Simulation summary

r2SCAN meta-GGA gives ordered HgS0.25Se0.75 (space group Pmmm) a volume of 23.0 Å³ per atom.